DFT results

Hf₃S₄Se₂ in Cm, No. 8
functional: rVV10
remark: doubtful
electron band mass: 0.58 mₑ